Calculated properties

clean Rh(111), surface Rh atom (bonded to 9 Rh, and to O and C of the adsorbate; level with the adsorbate-free surface's top heavy atom) beside the adsorbed product of the step CoCp(CO)2 → Co(C5H5)(CO)* + CO*, coverage 1.01 per nm²; RPBE ΔSCF on r²SCAN+rVV10 geometries (remark: its lab check passed, but had no case like this; the product may have lower forms); rhodium 3d5/2 electron binding energy below the Fermi level after calibration against a single experimental peak 307.02 eV; Rh 3d5/2 binding energy shift relative to the substrate peak -0.20 eV